Computed values

## ZrGe2N4 [P21/m]
r²SCAN results
volume per atom: 13.8 Å^3/atom